Calculated properties

Task: estimate the r2SCAN meta-GGA result for Pd2 Si2 Th1 (space group I4/mmm).
Answer: compression modulus 155 GPa

Q: What does r2SCAN meta-GGA give for Al2 As1 P1 (space group P-4m2)?
A: The compression modulus is 83 GPa.

Task: estimate the r2SCAN+U with 0 eV on V result for Ca1 O8 V3 (space group C2/m) (element: O, u: V 0).
Answer: surface oxygen vacancy formation energy 2.56 eV

Q: What does r2SCAN meta-GGA give for Zr2TlC (space group P63/mmc)?
A: The compression modulus is 125 GPa.